DFT results

Calculations on C8H15N3O3S (P-1, #2) with r2SCAN+rVV10 yield a hole mass (at 8° from c) of 16 m_e and a hole mass (at 15° from the normal to the bc plane) of 36 m_e. Calculations on Eu3YV4O16 (C222, #21) with r2SCAN yield a hole mass (along a) of 10 m_e, a hole mass (along c) of 23 m_e and a hole mass (along b) of 27 m_e. With r2SCAN+rVV10, we obtain for CsGdTe2 (P6_3/mmc, #194) a hole mass (in the ab plane) of 0.50 m_e. With r2SCAN, we obtain for InBF4 (Pmn2_1, #31) a hole mass (along c) of 1.4 m_e, a hole mass (along a) of 2.3 m_e and a hole mass (along b) of 30 m_e. Calculations on KLiTlCl3 (P2_1/m, #11) with r2SCAN+rVV10 yield a hole mass (along b) of 6.2 m_e and a hole mass (at 3° from [101]) of 8.1 m_e. With r2SCAN, we obtain for Cs2B12Cl12 (R-3, #148) a hole mass (in the ab plane) of 34 m_e. With r2SCAN, we obtain for BaSr2MgSi2O8 (P-3m1) a hole mass (in the ab plane) of 8.3 m_e and a hole mass (along c) of 1.8 m_e. Calculations on BaMg2Hf2O7 (I4/mmm, #139) with r2SCAN yield a hole mass (in the ab plane) of 1.2 m_e. With r2SCAN, we obtain for Ba4RhO6 (R-3c) a hole mass (in the ab plane) of 3.3 m_e and a hole mass (along c) of 2.2 m_e. Calculations on TlSeS2 (P1, #1) with r2SCAN+rVV10 yield a hole mass (at 7° from the normal to the ab plane) of 0.62 m_e, a hole mass (at 15° from a) of 1.1 m_e and a hole mass (at 7° from b) of 2.2 m_e. With r2SCAN+rVV10, we obtain for Rb2Cd2SeS2 (C2/m, #12) a hole mass (along b) of 0.44 m_e, a hole mass (at 3° from a) of 6.8 m_e and a hole mass (at 3° from the normal to the ab plane) of 49 m_e. With r2SCAN+rVV10, we obtain for C14H10BrN3O3 (P1, #1) a hole mass (at 9° from the normal to the ac plane) of 2.1 m_e, a hole mass (at 8° from a) of 7.4 m_e and a hole mass (at 9° from c) of 18 m_e.